Calculated properties

We ran DFT-r2SCAN on CmVO₄ [I4₁/amd, no. 141] and found that its density is 7.03 g/cc, its formation energy with respect to competing phases is -224 meV per atom and its cohesive energy of the solid is 6.47 eV per atom.
We ran r2SCAN+rVV10 on CoH₃AsO₆ [P2₁, no. 4] (remark: the magnetic order is undecided) and found that its net spin moment is 0.00 μ_B/atom.
When TlPrHgTe₃ [R3m, no. 160] is calculated with r2SCAN+rVV10, the incompressibility is 36 GPa.
When Eu₂MgWO₆ [P2₁/c, no. 14] is calculated with DFT-PBE, the maximum local moment m_max is 6.51 μ_B, the spontaneous magnetization is 0.00 T and the lowest energy among non-FM spin configurations, referenced to FM is -4 meV per magnetic atom.
We ran DFT-r2SCAN on CaZnSi [P63/mmc] (no spin) and found that its density is 3.51 g/cc, its cohesive energy of the solid is 3.27 eV per atom and its electronic DOS g(E_F) is 0.14 per eV per atom.
When Cu2Si2S5 [P1] is calculated with HSEsol, the calculated band gap E_g is 2.76 eV.
When CuScO₃ [R3̄, no. 148] is calculated with DFT-r2SCAN, the heat of formation is -2.11 eV per atom.
When Lu2CuSi3 [Fmmm] is calculated with DFT-PBE, the density is 7.77 g/cc, the cohesive energy of the solid is 4.90 eV per atom and the electronic DOS g(E_F) is 0.26 per eV per atom.